At the DFT (PBEsol) level, adsorbed atomic O on the (0001) surface of Ru (P63/mmc) (unreconstructed, with the B step (close-packed, with a triangular microfacet), on the vicinal (01-19) surface with terraces 10.5 Å wide on average, between A and B steps in turn, one O per 8.1 Å of step, with O in the terrace's middle, in an hcp hollow, bonded to 3 Ru of the terrace) shows a height above the unrelaxed terrace of 1.12 Å and a shortest O-Ru distance of 1.98 Å. At the DFT (PBEsol) level, the solute Mo on the (111) surface of Cu (Fm-3m) (unreconstructed, with the B step (close-packed, with a triangular microfacet), on the vicinal (332) surface with terraces 11.7 Å wide, one Mo per 7.6 Å of step, with Mo in place of a top-layer Cu atom in the terrace's middle) shows a height above the unrelaxed terrace of -0.03 Å and a shortest Mo-Cu distance of 2.53 Å.